[DFT (r2SCAN)] monoclinic Fe3Al4 intermetallic (#12) (remark: doubtful: it includes the strain energy of another functional's geometry): formation energy per atom = -0.26 eV per atom
[hybrid DFT (HSE06)] SrMg2Zn2In2 (R-3m) (remark: doubtful: it includes the strain energy of another functional's geometry): formation energy per atom = -0.24 eV per atom
[DFT (r2SCAN)] rhombohedral Fe3Co2Ni2 intermetallic (#160): formation energy per atom = 0.03 eV per atom
[WC] orthorhombic In4Cu4Se7S (#44) (remark: doubtful: it includes the strain energy of another functional's geometry): formation energy per atom = -0.39 eV per atom
[DFT (r2SCAN)] tetragonal Hf5In intermetallic (#123): formation energy per atom = -0.07 eV per atom
[r2SCAN+rVV10] monoclinic Zr2RhAu6 intermetallic (#12) (remark: doubtful: it includes the strain energy of another functional's geometry): formation energy per atom = -0.49 eV per atom
[DFT-PBEsol] Y4Al2O9 (P21/c): formation energy per atom = -3.46 eV per atom
[GAM] tetragonal Pt5Pd intermetallic (#123) (remark: doubtful: it includes the strain energy of another functional's geometry): formation energy per atom = 0.02 eV per atom
[hybrid DFT (HSE06)] AcLaTl2TeSe3 (Pm): formation energy per atom = -1.54 eV per atom
[DFT-PBEsol] orthorhombic Ca2PdPt5Al4 intermetallic (#65): formation energy per atom = -1.00 eV per atom
[DFT-PBEsol] orthorhombic titanium vanadium germanide (Ti2VGe6) (#21): formation energy per atom = -0.44 eV per atom
[PBEsol+D3] MgZn2Se3 (I-4m2) (remark: doubtful: it includes the strain energy of another functional's geometry): formation energy per atom = -0.77 eV per atom
[SevenNet-l3i5 (machine-learned potential)] BaLa3Sr4Zn2 (Amm2): formation energy per atom = -0.06 eV per atom
[hybrid DFT (HSE06)] orthorhombic ruthenium nickel aluminum silicide (Ru2Ni3Al2Si3) (#38): formation energy per atom = -0.69 eV per atom
[DFT (LDA)] tetragonal scandium zirconium titanium phosphide (ScZrTi2P2) (#107) (remark: doubtful: it includes the strain energy of another functional's geometry): formation energy per atom = -1.28 eV per atom
[MACE-MPA-0 (machine-learned potential)] tetragonal YLaSbO2 (#107): formation energy per atom = -2.79 eV per atom
[MS0] monoclinic ordered NiS0.5Se1.5 (#12) (remark: doubtful: it includes the strain energy of another functional's geometry): formation energy per atom = -0.28 eV per atom
[vdW-DF2] lisiguangite (BiPtCuS3) (remark: doubtful: it includes the strain energy of another functional's geometry): formation energy per atom = -0.41 eV per atom
[DFT (r2SCAN)] orthorhombic Ru3Ir intermetallic (#59): formation energy per atom = -0.06 eV per atom
[DFT-PBEsol] tetragonal tin germanide (SnGe2) (#119): formation energy per atom = 0.04 eV per atom
[DFT-PBEsol] monoclinic CrTa2S5Se (#8) (remark: doubtful: it includes the strain energy of another functional's geometry): formation energy per atom = -0.99 eV per atom
[rVV10] hexagonal nickel gallium telluride (Ni3GaTe2) (#194), 2D form, layer number N = 1: formation energy per atom = -0.16 eV per atom
[PET-OMAD-S (machine-learned potential)] cubic copper silicide (Cu3Si) (#221): formation energy per atom = -0.11 eV per atom; vs observed: Cu3Si (phase not stated): formation enthalpy -13.6 kJ/mol
[DFT-PBEsol] Ir5ZnAl4 (P4/mmm): formation energy per atom = -0.81 eV per atom
[DFT (r2SCAN)] Cu7In6 (R-3m): formation energy per atom = 0.04 eV per atom
[DFT (r2SCAN)] orthorhombic Mg2Pb4Ge2SeS7 (#42): formation energy per atom = -0.73 eV per atom
[hybrid DFT (HSE06)] orthorhombic potassium thallium indium fluoride (KTlInF7) (#38): formation energy per atom = -2.42 eV per atom
[SevenNet-l3i5 (machine-learned potential)] orthorhombic AgCuLa2Ba2O8 (#38): formation energy per atom = -2.07 eV per atom
[AM05] monoclinic FePt2Ni6 intermetallic (#12) (remark: doubtful: it includes the strain energy of another functional's geometry): formation energy per atom = -0.05 eV per atom
[WC] tetragonal Ga2Zn3Ge3N8 (#81) (remark: doubtful: it includes the strain energy of another functional's geometry): formation energy per atom = -0.33 eV per atom
[rVV10] monoclinic ZrHf4S4Se6 (#8): formation energy per atom = -1.45 eV per atom
[DFT (LDA)] monoclinic ordered Sb2S0.5Te2.5 (#8), 2D form, layer number N = 1 (remark: doubtful: it includes the strain energy of another functional's geometry): formation energy per atom = -0.07 eV per atom